{"formula": "Pd2AlPb3", "sg": "Fmm2", "xc": "GGA-PBEsol", "lowest optical phonon at the zone centre (negative if imaginary) [cm⁻¹]": 45.65}
{"formula": "ordered GaSe0.75S0.25", "sg": "Cm, #8", "xc": "r²SCAN+D3(BJ)", "shortest distance from S to its first shell of neighbours [Å]": 2.343, "longest distance from S to its first shell of neighbours [Å]": 2.359}